r2SCAN+rVV10 gives Hf(NEtMe)4 adsorbed on bare monoclinic HfO2(-111) (associative (non-dissociative) adsorption at 0.76 nm⁻²) a largest change in C–H bond distance upon adsorption of 0.016 Å.

r2SCAN+rVV10 predicts that Ru(acac)3 adsorbed on bare Ru(0001) (associative (non-dissociative) adsorption at 0.63 nm⁻²) (remark: partly dissociated, with a bond stretched by over 18%) has a largest change in C–H bond distance upon adsorption of 0.108 Å.